Computed values

Task: estimate the DFT (PBEsol) result for neutral selenium on the silver site (Se_Ag) in orthorhombic SrScAgSSe2 in Cmcm (36-atom supercell).
Answer: average outward breathing displacement of the defect's nearest neighbours 0.134 Å and displacement d_max of the most displaced host atom 1.444 Å

Q: What does DFT (r2SCAN) give for neutral gold on the lanthanum site (Au_La) in tetragonal La2AgAu3Sn4 in P-4m2 (30-atom supercell)?
A: The average outward breathing displacement of the defect's nearest neighbours is 0.024 Å and the displacement d_max of the most displaced host atom is 0.277 Å.

Task: estimate the DFT (r2SCAN) result for a neutral hafnium monovacancy (V_Hf) (site 1 of 3) in tetragonal Hf3ZrC2N2 in P4mm (32-atom supercell).
Answer: average outward breathing displacement of the defect's nearest neighbours 0.083 Å and displacement d_max of the most displaced host atom 0.130 Å

Q: What does DFT (r2SCAN) give for a neutral selenium monovacancy (V_Se) (site 1 of 2) in triclinic HgZn2SeTe2 in P1 (24-atom supercell)?
A: The average outward breathing displacement of the defect's nearest neighbours is -0.279 Å and the displacement d_max of the most displaced host atom is 2.551 Å.

Q: What does DFT (r2SCAN) give for neutral manganese on the germanium site (Mn_Ge) in tetragonal MnPt7Ge2Bi2 in I4/mmm (24-atom supercell)?
A: The average outward breathing displacement of the defect's nearest neighbours is 0.065 Å and the displacement d_max of the most displaced host atom is 0.289 Å.

Task: estimate the DFT (r2SCAN) result for a neutral tin monovacancy (V_Sn) (site 1 of 4) in triclinic Sn2Ge5 in P1 (28-atom supercell).
Answer: average outward breathing displacement of the defect's nearest neighbours -0.730 Å and displacement d_max of the most displaced host atom 2.333 Å

Task: estimate the DFT (r2SCAN) result for a neutral gallium monovacancy (V_Ga) in tetragonal ZrAuGa2 in P4/mmm (32-atom supercell).
Answer: average outward breathing displacement of the defect's nearest neighbours -0.057 Å and displacement d_max of the most displaced host atom 0.143 Å

Task: estimate the DFT (r2SCAN) result for neutral zinc on the germanium site (Zn_Ge) (site 3 of 3) in tetragonal Ca2Zn3GaGe4 in P-4m2 (30-atom supercell).
Answer: average outward breathing displacement of the defect's nearest neighbours -0.070 Å and displacement d_max of the most displaced host atom 0.110 Å